monoclinic MgZn₂Se₃ (No. 9) | AMSET (r2SCAN's bands fitted to HSE06's, with spin-orbit coupling) | μ_h (AMSET, 300 K): 26.7 cm²/(V s) | p-type PF_max (AMSET, 300 K): 15.2 μW/(cm K²) | Seebeck coefficient calculated with AMSET at room temperature and a hole concentration of 10¹⁹ cm⁻³: 330 μV/K | dimensionless figure of merit at room temperature, optimized over hole concentration, for an assumed phonon thermal conductivity: 0.32 | AMSET hole mobility along the second-best axis at room temperature: 25 cm²/(V s) | Fröhlich scattering rate for holes in the pristine material at room temperature: 74.5 per ps
orthorhombic CdBeS₂ (No. 33), temperature: 300, carriers: holes, doping: 19 | AMSET in r2SCAN with spin-orbit coupling | μ_h (AMSET, 300 K): 18 cm²/(V s) | Seebeck coefficient calculated with AMSET at room temperature and a hole concentration of 10¹⁹ cm⁻³: 327 μV/K | p-type PF_max (AMSET, 300 K): 14.3 μW/(cm K²)
tetragonal MgHgSe₂ (No. 122), temperature: 300, bands: hse06, carriers: holes, doping: 19 | AMSET without the carriers' screening of phonons (r2SCAN's bands fitted to HSE06's, with spin-orbit coupling) | μ_h (AMSET, 300 K): 9 cm²/(V s) | AMSET hole mobility along the second-best axis at room temperature: 9 cm²/(V s) | polar optical phonon (POP) fraction of intrinsic hole scattering at room temperature: 97 % | Fröhlich scattering rate for holes in the pristine material at room temperature: 184.4 per ps | AMSET carrier mobility at a p-type doping level of 10¹⁹ cm⁻³ and T = 300 K: 9 cm²/(V s) | AMSET electrical conductivity at room temperature for a hole concentration of 10¹⁹ cm⁻³: 14 S/cm
tetragonal Ag₂BeGeO₄ (No. 82) | AMSET without the carriers' screening of phonons (r2SCAN's bands fitted to HSE06's, with spin-orbit coupling) | μ_h (AMSET, 300 K): 2 cm²/(V s) | p-type PF_max (AMSET, 300 K): 4.0 μW/(cm K²) | Seebeck coefficient calculated with AMSET at room temperature and a hole concentration of 10¹⁹ cm⁻³: 536 μV/K | dimensionless figure of merit at room temperature, optimized over hole concentration, for an assumed phonon thermal conductivity: 0.12 | AMSET hole mobility along the second-best axis at room temperature: 3 cm²/(V s) | Fröhlich scattering rate for holes in the pristine material at room temperature: 223.9 per ps